Calculated properties

Q: What does B3LYP-D4/C-PCM with no outer waters give for aqueous [Co(SO4)(OH)(H2O)4]⁻ (octahedral, quartet, ligand bound by 1 sulfuryl O; ligand, in any protonation state: sulfate)?
A: The bond length from Co to the ligand's sulfuryl O is 2.104 Å, the bond length from Co to hydroxide is 1.948 Å, the shortest bond length from Co to water is 2.200 Å and the longest bond length from Co to water is 2.217 Å.